Calculated properties

Crystal	Space group	Theory	Shear modulus [GPa]	Young's modulus [GPa]
tetragonal Ag₂BeSnS₄	I4̄	DFT (r2SCAN)	20	55